Calculations on the (11-20) facet of hexagonal titanium diboride (slab thickness = 7.5 Å) with DFT-r2SCAN yield a calculated band gap of 0.00 eV. When bulk TiB2 (P6/mmm) is measured, the band gap is 0 eV (a metal, no gap).

With DFT-PBEsol, we obtain for Al2RhIrRu2Ti2 [I4mm, No. 107] a K0 of 231 GPa.